Computed values

## MoNbS6W (Cm)
optB88-vdW results
remark: doubtful: it includes the strain energy of another functional's geometry
energy relative to the composition-weighted average of W2MoS6 and Nb2MoS6 in their Cm forms: -0.035 meV per atom